[B2GP-PLYP-D3(BJ)//ωB97X-D3(BJ)] the gas-phase dissociative electron attachment e⁻ + PH2Cl → PHCl⁻ + H (remark: not checked against measurements): thermochemical threshold at 0 K = 1.81 eV
[rev-vdW-DF2] Ni(CH3NC(CH3)NCH2)(Me-amd) adsorbed on Al/Ni-terminated NiAl(110), Me-amd: N,N'-dimethylacetamidinate: nearest-neighbor distance from adsorbate Ni to surface Ni = 2.47 angstrom, shortest Ni–Al bond length between adsorbate and surface = 2.49 angstrom, shortest C–Ni bond length between adsorbate and surface = 2.00 angstrom, shortest N–Al bond length between adsorbate and surface = 1.93 angstrom, shortest N–Ni bond length between adsorbate and surface = 2.11 angstrom, longest C-N bond length in the adsorbate = 1.48 angstrom
[transition-state theory on rev-vdW-DF2//r2SCAN+rVV10] TiN(111), with a full layer of O in the places of the next N, and H on one O in three, etch step *Ti + *OH + HF(g) → *Ti-F + H2O(g) (HF turning OH into H2O), 0.93 nm^2 surface supercell (remark: not checked against measurements): log10 of the rate per empty site in s⁻¹ for gas-phase reactant at 1 Torr crossing the barrier at 25 °C = -19.9, log10 of the rate per empty site in s⁻¹ for gas-phase reactant at 1 Torr crossing the barrier at 250 °C = -10.1, log10 of the rate per empty site in s⁻¹ for gas-phase reactant at 1 Torr crossing the barrier at 600 °C = -4.9, lg(k/s⁻¹) at 25 °C, reactant already adsorbed = -19.8, lg(k/s⁻¹) at 250 °C, reactant already adsorbed = -5.8, lg(k/s⁻¹) at 600 °C, reactant already adsorbed = 1.6
[ωB97M(2)//PBE0-D3(BJ)] the gas-phase reaction BiEt3 + H2O → BiEt2(OH) + C2H6 (remark: not checked against measurements): reaction enthalpy at 298 K = -36.8 kJ/mol